Simulation summary

K4TlY3O8 [R-3m] / HSE / calculated energy gap: 3.01 eV
MgAg₆Au₅ [C2/m, #12] / r²SCAN / imaginary dielectric function ε_2 (interband only) at 3 eV: 4.6 / imaginary dielectric function ε_2 (interband only) at 5 eV: 4.3
TmNi₂P₂ [I4/mmm, #139] / r²SCAN / incompressibility: 165 GPa
Rb₃TbHo₂O₆ [C2/m, #12] / r²SCAN / effective electron mass in the b direction: 0.56 m_0 / electron effective mass along a: 0.56 m_0 / out-of-plane (⊥ ab) electron effective mass m*: 0.64 m_0
Pd₅Pt₂In₂ [C2/m, #12] / r²SCAN / imaginary dielectric function ε_2 (interband only) at 0.5 eV: 73 / imaginary dielectric function ε_2 (interband only) at 0.75 eV: 39 / imaginary dielectric function ε_2 (interband only) at 1 eV: 33 / imaginary dielectric function ε_2 (interband only) at 1.25 eV: 27 / imaginary dielectric function ε_2 (interband only) at 1.5 eV: 23 / imaginary dielectric function ε_2 (interband only) at 2 eV: 16
RbCu₂TaTe₄ [Ama2, #40] / r²SCAN+rVV10 / incompressibility: 24 GPa
CaAg₂Ge [P4/nmm, #129] / HSE / calculated energy gap: 0.00 eV
Sc₃Hf₂Sb₃ [P6₃/mcm, #193] / r²SCAN / DOS at the Fermi level (SOC included): 0.50 per eV per atom
La₁₀Bi₈O₂₇ [P1, #1] / r²SCAN / n(Bi 6p) per atom summed over filled states: 1.6 / occupied Bi 6p band centre relative to the VBM: -3.73 eV / n(O 2p) per atom summed over filled states: 4.9 / occupied O 2p band centre relative to the VBM: -2.43 eV
Ca₂Ir₂Al [C2/c, #15] / r²SCAN / distance between the nearest iridium and aluminum atoms: 2.49 Å / distance between the nearest calcium and iridium atoms: 2.98 Å
YNi₂Cu₄ [I4/mmm, #139] / r²SCAN / E_form: -0.14 eV per atom
PdAuBi [Cmcm, #63] / r²SCAN / mean Bader effective charge Q_B of Pd: -0.29 e / mean Bader effective charge Q_B of Au: -0.31 e / mean Bader effective charge Q_B of Bi: 0.60 e
Cu₃Ir₄O₁₂ [Im3̄, #204] / r²SCAN / volume scaling exponent of the magnetic moment: 7.35 / incompressibility K: 231 GPa
Ba₃LaAg₄ [Pm, #6] / r²SCAN / incompressibility: 28 GPa
Y₃S₂ [R3̄m, #166] / r²SCAN / net magnetic moment μ: 0.23 μ_B/atom
Ba₂SrInO [P4/mmm, #123] / r²SCAN+rVV10 / plasma frequency ω_p: 2.02 eV / v_F,rms: 3.71 ×10⁵ m/s / interconnect figure of merit ρλ: 46.6 ×10⁻¹⁶ Ω m² / minimum unscreened plasma frequency: 1.87 eV / largest principal plasma frequency: 2.30 eV / product of resistivity and electron mean free path along the most favourable axis: 36.0 ×10⁻¹⁶ Ω m²